[rev-vdW-DF2] reaction Ir(EtCp)(chd)* → Ir(cyclo[C(CHCH3)CHCHCHCH])(chd)* + H* on Ir(211) precovered with 5.5 H per nm², 1.82 nm² cell, chd: 1,3-cyclohexadiene (remark: this method missed its lab check on clean surfaces' barriers; an adsorbate's ring lies on the surface, and has nearly left its metal): barrier height from the adsorbed reactant to the transition state = 0.74 eV
[HSE] oxygen vacancy with incorporated chlorine near the interface between amorphous HfO2 and the amorphous SiO2 beneath it, 0.3 Å deep in a-HfO2, measured from interface 1 (remark: one site in one model; not checked against measurements): binding energy of Cl relative to a free Cl atom (positive if bound), charge state +1 before and after binding = 4.21 eV, binding energy of Cl relative to a free Cl atom (positive if bound), charge state 0 before and after binding = 1.63 eV, Cl binding energy with EF at the conduction band edge of a-HfO2 (free-atom reference, positive = bound) = 4.35 eV